Computed values

Q: What does r²SCAN+rVV10 give for a surface Ru atom (bonded to 9 Ru, and to Hf of the adsorbate; 0.1 Å below the adsorbate-free surface's top heavy atom) beside intact adsorbed Hf(OMe)4 on adsorbate-free Ru (0001) facet (0.99 nm⁻² coverage)?
A: The d_min(Ru–Ru) is 2.54 Å, the longest Ru–Ru bond is 2.89 Å and the length of the Ru-Hf bond to the adsorbed species is 2.60 Å.